First-principles data

According to r²SCAN+SOC, a two-dimensional crystal of Zr2NbSe6 (C2/m, monoclinic) (1L nanosheet) (remark: doubtful: it includes the strain energy of another functional's geometry) has a heat of formation of -1.32 eV atom⁻¹.

According to r2SCAN, CoNiCu2 (P2/m, monoclinic) (remark: doubtful: it includes the strain energy of another functional's geometry) has a heat of formation of 0.08 eV atom⁻¹.